First-principles data

When a (112̄0)-oriented slab of BAlN₂ (around 9 Å in thickness, indices relative to the ordered structure's axes, outermost Al exchanged for Sc) is calculated with optB88-vdW, the ionization energy is 3.44 eV.
When MnKS₂ (space group C2/c, no. 15) is calculated with hybrid DFT (HSE06), the calculated band gap is 0.65 eV.